Calculated properties

## Ti2SnO6 [C222]
GGA-PBEsol results
remark: doubtful: the cell and its end members may not have kept one structure
mixing energy relative to TiO2 and SnO2 in the P6222 structure: -13.70 meV atom⁻¹